Calculated properties

SG4 run on Ti2Al2CN in Imm2 finished: formation energy = -0.59 eV/atom
GFN1-xTB (tight binding) run on trigonal B2NP in P3m1, +3% biaxial strain parallel to (10-10), zero out-of-plane strain finished: energy relative to the unstrained cell = 28.04 meV/atom, mean in-plane stress, positive in tension = 15.73 GPa
PET-OMAD-S (machine-learned potential) run on rhombohedral In3N7Sc3Y in R3m (remark: without LO-TO splitting) finished: highest zone-center phonon frequency = 603 cm-1
B3PW91 run on NaTaF6 in Fm-3m finished: computed band gap = 8.76 eV
PBEsol+DMFT run on tetragonal C2La2Ni in I4/mmm finished: computed band gap = 0.00 eV
r2SCAN run on tetragonal HfPt2 in I4/mmm finished: density of states within about 0.2 eV of the Fermi level = 0.500 states/eV per atom, mean Fermi velocity = 4.587 10⁵ m/s, Drude plasma energy (mean over directions) = 4.853 eV, Drude plasma energy (in the basal plane) = 5.008 eV, Drude plasma energy (along c) = 4.526 eV, resistivity times mean free path, ρλ (mean over directions) = 12.76 10⁻¹⁶ Ω m²
HSE06 run on triclinic AgCdCuS3SeSn in P1, +3% biaxial strain parallel to (010), zero out-of-plane strain finished: computed band gap = 1.03 eV
HSE06 run on monoclinic Cu2In in C2/c finished: volume = 15.3 Å³/atom
PBEsol run on rhombohedral MnTa2W3 in R-3m finished: computed band gap = 0.00 eV
WC run on rhombohedral Co3RuSc2 in R-3m finished: density of states within about 0.2 eV of the Fermi level = 1.159 states/eV per atom, spin polarisation near the Fermi level = -30.06 %, largest spin moment on one atom = 0.810 μB
MACE-MPA-0 (machine-learned potential) run on tetragonal Al2GaN4Sc in P-42m (remark: without LO-TO splitting) finished: highest zone-center phonon frequency = 692 cm-1
HSE06 run on cubic AuCa2Ga in Fm-3m finished: volume = 24.5 Å³/atom
PBEsol run on tetragonal AgCoSc2 in P4/mmm (remark: doubtful) finished: net magnetic moment = 0.09 μB/atom
r2SCAN+D4 run on orthorhombic dicalcium silicate in Fddd finished: mean electron effective mass = 0.48 m_e
HSE06 run on monoclinic BeCuInSe3 in Cm finished: computed band gap = 1.43 eV
MACE-MPA-0 (machine-learned potential) run on tetragonal CdO2Zn in P4/mmm, +2.4% uniaxial deformation along [001] finished: lowest optical phonon at the zone centre (negative if imaginary) = -151.8 cm⁻¹
GW (G0W0 from r2SCAN) run on orthorhombic Mg3STe3Zn in Pmm2 finished: computed band gap = 2.97 eV
r2SCAN run on tetragonal IrRuW2 in P4/mmm finished: density of states within about 0.2 eV of the Fermi level = 0.703 states/eV per atom, mean Fermi velocity = 5.891 10⁵ m/s, Drude plasma energy (mean over directions) = 7.668 eV, Drude plasma energy (in the basal plane) = 8.323 eV, Drude plasma energy (along c) = 6.151 eV, resistivity times mean free path, ρλ (mean over directions) = 6.154 10⁻¹⁶ Ω m²
r2SCAN run on CdGaBiTe in R3m finished: formation energy = -0.27 eV/atom
LDA run on tetragonal AgInY6Zn4 in I4/mmm finished: density of states within about 0.4 eV of the Fermi level = 0.884 states/eV per atom
PET-MAD-S 1.6 (machine-learned potential) run on trigonal AuGa3Sc2 in P3m1 (remark: without LO-TO splitting) finished: highest zone-center phonon frequency = 241 cm-1
r2SCAN run on trigonal BaCu2LaSb2 in P-3m1 finished: density = 6.640 g/cm³, mean distance to the nearest neighbour = 2.867 Å, lattice constant a = 4.480 Å, lattice constant c = 9.306 Å, mean distance from the Cu site to its 3 nearest neighbours = 2.598 Å
HSE06 run on trigonal Cu2InSb2 in P-3m1 (remark: without LO-TO splitting) finished: highest zone-center phonon frequency = 179 cm-1
HSE06 run on trigonal S3Se5Sn3Ti in P3m1 finished: computed smallest direct gap = 1.113 eV